Calculated properties

Within MACE-MPA-0 (machine-learned potential), Ti2NbPd8 [C2/m] is found to have an energy of formation of -0.52 eV/atom.
V12MoW [P-1, triclinic] was studied in PET-OMat-S (machine-learned potential), where its energy of formation equals -0.03 eV/atom.
SrCaRh2Ge2 [P4mm, tetragonal] was studied in r²SCAN+rVV10, where its energy of formation equals -0.78 eV/atom.
In2Ga3As4Sb [Imm2, orthorhombic] was studied in GGA-PBEsol, where its energy of formation equals -0.21 eV/atom.
Pd3AgAu4In4 [P3m1] was studied in r²SCAN, where its energy of formation equals -0.27 eV/atom.
Within DFT-LDA, In2Ga4PSb5 [P3m1, trigonal] (remark: doubtful: it includes the strain energy of another functional's geometry) is found to have an energy of formation of -0.08 eV/atom.
Within PET-OMat-S (machine-learned potential), Pt2Se3S [P-3m1] (remark: doubtful: it includes the strain energy of another functional's geometry) is found to have an energy of formation of -0.38 eV/atom.
Sr2Ca2SiGe3N4 [Pm, monoclinic] was studied in N12, where its energy of formation equals -0.53 eV/atom.
Within SevenNet-0 (machine-learned potential), VFe2NiPt2 [I4mm, tetragonal] is found to have an energy of formation of -0.23 eV/atom.
Within SevenNet-0 (machine-learned potential), SrCa2Te3 [Immm, orthorhombic] is found to have an energy of formation of -1.69 eV/atom.
Na3Ag2AuC6 [C2/m] was studied in r²SCAN+rVV10, where its energy of formation equals 0.31 eV/atom.
Cd4HgSe2Te3 [R3m, rhombohedral] was studied in GGA-PBEsol, where its energy of formation equals -0.39 eV/atom.
Ag3AlGa2S6 [P31m, trigonal] was studied in r²SCAN, where its energy of formation equals -0.61 eV/atom.
Within optB86b-vdW, MnNi3TeSe3 [R3m, rhombohedral] (remark: doubtful: it includes the strain energy of another functional's geometry) is found to have an energy of formation of -0.28 eV/atom.
Within GGA-PBEsol, LaAuSn [P6_3mc, hexagonal] is found to have an energy of formation of -0.90 eV/atom.
Within GGA-PBEsol, NbIrCo [P6_3/mmc, hexagonal] is found to have an energy of formation of -0.44 eV/atom.
Within DFT-LDA, Zr3Mn2Zn [P4/mmm] (remark: doubtful: it includes the strain energy of another functional's geometry) is found to have an energy of formation of -0.15 eV/atom.
Within HSE, YCuHf2N4 [Cmcm, orthorhombic] is found to have an energy of formation of -1.40 eV/atom.
Within r²SCAN+D3(BJ), NbSn2S6 [C2/m] is found to have an energy of formation of -0.76 eV/atom.
Within SCAN, Sn3Se2S4 [P-1, triclinic] (remark: doubtful: it includes the strain energy of another functional's geometry) is found to have an energy of formation of -0.43 eV/atom.
Within HSE, FrLiZnPo2 [I-4m2, tetragonal] is found to have an energy of formation of -0.84 eV/atom.
In2Bi2SSeTe4 [Cm, monoclinic] was studied in PET-MAD-S 1.6 (machine-learned potential) (remark: doubtful: it includes the strain energy of another functional's geometry), where its energy of formation equals -0.38 eV/atom.
AgAuTe [C2/m, monoclinic] was studied in HSE (remark: doubtful: it includes the strain energy of another functional's geometry), where its energy of formation equals -0.10 eV/atom.
Within rev-vdW-DF2, a sheet of NbW3S8 [Pm] (1 layer) (remark: doubtful: it includes the strain energy of another functional's geometry) is found to have an energy of formation of -1.02 eV/atom.